Simulation summary

crystal & case & functional & remark & result \\
\hline
decomposition of the MoO adsorbate to Mo and O adatoms on molybdenum (321) & - & optB88-vdW//rev-vdW-DF2 & the same calculation in rev-vdW-DF2 missed its lab check & activation energy from the adsorbed reactant 0.58 eV \\
the reaction CHNH2* → NH2* + CH* on Si-terminated C54-TiSi2(111) & - & rev-vdW-DF2 & this method missed its lab check & activation energy from the adsorbed reactant 1.07 eV \\
reaction RuCp2* → Ru(Cp)* + (Cp)* on Ru(0001) precovered with 3.8 NH per nm² & supercell area of 1.59 nm² & r2SCAN+rVV10//rev-vdW-DF2 & the same calculation in rev-vdW-DF2 missed its lab check on clean surfaces' barriers; the saddle is mainly another motion than the bond's breaking & activation energy from the adsorbed reactant 1.34 eV; E$_{TS}$ relative to the gas-phase reactant 0.44 eV \\
PFO* → PO* + F* on Rh(211) & - & r2SCAN+rVV10//rev-vdW-DF2 & the same calculation in rev-vdW-DF2 missed its lab check; the slab's lower magnetic state isn't used & activation energy from the adsorbed reactant 0.75 eV \\
Ti(NH)Cl* → TiNCl* + H* on N/Ti-terminated TiN(100) & - & rev-vdW-DF2 & this method missed its lab check; the barrier may be too low, as DFT didn't follow the whole path; the top lies below the separated reactants or products & activation energy from the adsorbed reactant 0.96 eV \\
SiF$_{3}$N(CH$_{3}$)$_{2}$* → N(CH$_{3}$)$_{2}$* + SiF$_{3}$* on Si-terminated Mo$_{3}$Si(110) & - & rev-vdW-DF2 & this method missed its lab check; DFT didn't follow the whole path & activation energy from the adsorbed reactant 0.33 eV; E$_{TS}$ relative to the gas-phase reactant -0.26 eV \\
the reaction Al(Me-amd)I* → Al(Me-amd)* + I* on Al/Co-terminated CoAl(110) & Me-amd: N,N'-dimethylacetamidinate & RPBE//rev-vdW-DF2 & a bond is so stretched that an adsorbate may be little more than its pieces & activation energy from the adsorbed reactant 0.13 eV \\
reaction Ir(Me-amd)(CO)2* → Ir(CH3NC(CH3)NCH2)(CO)2* + H* on Ir(111) & Me-amd: N,N'-dimethylacetamidinate & RPBE//rev-vdW-DF2 & the barrier may be too low, as DFT didn't follow the whole path & activation energy from the adsorbed reactant 1.27 eV; E$_{TS}$ relative to the gas-phase reactant -0.19 eV \\